Calculated properties

Task: estimate the PBEsol result for the neutral Mg_Sc defect in MgSc2Sn in No. 123 (supercell size: 32 atoms, reference: pure elements).
Answer: energy of formation 0.39 eV

Q: What does r2SCAN give for the neutral v_Pt defect (next to 8 Ni and 4 Pt) in NiPt in No. 12 (Ni-rich case, periodic cell with 32 atoms)?
A: The energy of formation is 1.58 eV.

Task: estimate the optPBE-vdW result for IrNi6Cu2Ag3 in No. 71.
Answer: density of states within about 0.4 eV of the Fermi energy 1.276 states/eV per atom, near-EF spin polarization -18.20 % and maximum local spin moment 0.301 Bohr magnetons

Q: What does BEEF-vdW give for Co5Ni(10-10) in No. 189 (11.1 Å slab)?
A: The work function Φ is 4.61 eV.

Task: estimate the BLYP result for the neutral v_Zn defect (next to 4 Al and 8 Zn) in Zn7Al in No. 12 (supercell size: 32 atoms).
Answer: density of states within about 0.4 eV of the Fermi energy 0.326 states/eV per atom

Task: estimate the SOGGA result for MgPd3P(010) in No. 11 (7.8 Å slab) (remark: doubtful: it includes the strain energy of another functional's geometry).
Answer: surface energy γ 1.33 J/m2

Q: What does PBEsol give for MgYCo4 in No. 216?
A: The ΔHf is -0.14 eV atom⁻¹.

Task: estimate the LDA result for BaY2O2 in No. 139.
Answer: lowest zone-center optical phonon frequency (negative if imaginary) 37.75 1/cm

Q: What does GAM give for SrZn3Ga in No. 107?
A: The density of states within about 0.4 eV of the Fermi energy is 0.483 states/eV per atom.

Q: What does PBEsol give for Ta2Te5Se3 in Pm?
A: The ΔHf is -0.38 eV atom⁻¹.

Q: What does r2SCAN give for ordered Cd0.5Hg0.5Se in No. 156?
A: The a is 4.357 angstrom and the cell parameter along the c axis is 21.33 angstrom.

Q: What does HSE06 give for the As_P defect in Cd3PCl3 in No. 6 (1/4 substitution) (remark: doubtful: it includes the strain energy of another functional's geometry)?
A: The energy of substitution is -0.01 eV.

Q: What does r2SCAN give for Al substituting for Ga in Sr2Ni9Ga in Cmmm (1 in 4) (remark: doubtful)?
A: The energy of substitution is -0.04 eV.

Task: estimate the HSE06 result for the As_Pd defect (11-fold site) in Pd2Ge in No. 157 (1/18 substitution).
Answer: density of states within about 0.4 eV of the Fermi energy 0.182 states/eV per atom

Q: What does MACE-MPA-0 (machine-learned potential) give for the neutral v_In defect in a sheet of InSb2Te4 (supercell size: 28 atoms, reference: pure elements)?
A: The energy of formation is 0.71 eV.

Task: estimate the HSE06 result for a neutral Sn vacancy (site 4 of 6) in Sn6GeSi5 in P3m1 (36-atom cell) (remark: doubtful: the moment doesn't fit the electron count, so bands are partly filled on this k-mesh).
Answer: calculated occupied-unoccupied gap 0.000 eV, cell spin magnetic moment 1.478 Bohr magnetons and maximum local spin moment 0.108 Bohr magnetons